Q: What does transition-state theory on rev-vdW-DF2//r²SCAN+rVV10 give for the reaction SiH3(NiPr2) → SiH3* + NiPr2* (dissociative adsorption) on bare Ge(100), with buckled dimers (p(2×2)) (1.28 nm² surface cell) (remark: r2SCAN+rVV10 missed its lab check on barriers)?
A: The log10 of the rate constant of crossing the barrier in s⁻¹ (from the adsorbed state, 100 °C) is 1.8, the log10 of the rate constant of crossing the barrier in s⁻¹ (from the adsorbed state, 200 °C) is 4.0, the log10 of the rate constant of crossing the barrier in s⁻¹ (from the adsorbed state, 300 °C) is 5.5 and the log10 of the rate constant of crossing the barrier in s⁻¹ (from the adsorbed state, 400 °C) is 6.5.

Task: estimate the r2SCAN meta-GGA result for the Si vacancy-4H complex in the near-interface region of SiO₂ on strained Si₀.₇₅Ge₀.₂₅(001) matched to Si (3.5 angstroms inside the Si₀.₇₅Ge₀.₂₅ from interface 1) (remark: one site in one model; this method missed its lab check).
Answer: Ge-H bond length (charge state 0) 1.511 Å, harmonic Ge-H stretch wavenumber (charge state 0) 2208 cm-1, anharmonic Ge-H stretch wavenumber (charge state 0) 2136 cm-1, harmonic Ge-D stretch wavenumber (charge state 0) 1572 cm-1 and anharmonic Ge-D stretch wavenumber (charge state 0) 1536 cm-1

Q: What does PBEsol on HSE06 geometries give for the Ca_Ga-Li_Ga complex in beta-gallia (charge 0, spin 1/2, on the Ga site with 4 O at a mean 1.84 Å and the Ga site with 6 O at a mean 2.00 Å, about C1 symmetry, nucleus: Ga with 6 O at 1.92 to 2.18 Å, 2.18 Å from the atom with the most spin)?
A: The quadrupole coupling eQVzz/h of ⁶⁹Ga is 16.6 MHz and the net spin on the atom (in its Voronoi cell) is 0.000 electrons.

Q: What does PBEsol on r²SCAN geometries give for the recoil ejection of Mg from the surface of uncovered MgO(100) substrate (50° off-normal (outward) kick at a random open azimuth on the Mg atom 0.04 Å under the highest atom, 5-fold Mg-O bonded to the surface, 1.41 nm² surface cell at 0 K) (remark: not checked against measurements)?
A: The frozen-atom removal energy (to take neutral Mg far away with every atom frozen) is 10.57 eV.

Task: estimate the LAK on r²SCAN geometries result for a Zn atom (bonded to 4 O at 1.87 to 2.10 Å) in a-GaZnO (Ga:Zn = 2:1) (sample 7, generated by quenching, no defect introduced) (remark: such values missed their lab check; a learned potential made the glass).
Answer: quadrupole coupling C_Q of ⁶⁷Zn -24.0 MHz

Q: What does HSE06 hybrid DFT give for Zr_Sb in stibnite antimony(III) sulfide (Pnma) (substitutional on Wyckoff site 4c, surrounded by 5 sulfur atoms at a mean 2.70 Å, atoms taken from and returned to the pure elements) (remark: a lower state may be missing; a hybrid suits this metal reservoir poorly; not checked against measurements)?
A: The formation energy with Fermi level in mid gap is -3.91 eV, the most stable charge with Fermi level in mid gap is 1 e, the formation energy with Fermi level at valence band top (charge +1) is -4.83 eV and the formation energy with Fermi level at valence band top (charge -1) is -1.98 eV.

Task: estimate the HSE06 hybrid DFT result for Tc_Si in 4H-carborundum (4H polytype, charge +1, spin 1, on the quasi-cubic site of Si, about C3v symmetry, nucleus: Si with 4 C at 1.88 to 1.90 Å, 3.15 Å from the atom with the most spin, mean of 9 alike).
Answer: net spin on the atom (in its Voronoi cell) 0.019 electrons, net s spin on the atom (in its PAW sphere) 0.004 electrons and net p spin on the atom (in its PAW sphere) 0.011 electrons

Task: estimate the rev-vdW-DF2 result for atomic B on the Al-terminated γ-TiAl(110) surface (indices of the four-atom cell, 1.5 B atoms/nm², most stable site) (remark: this method missed its lab check on pure metals).
Answer: adsorption energy (B taken from gaseous BH3 minus 3/2 H2, negative if exothermic) -0.37 eV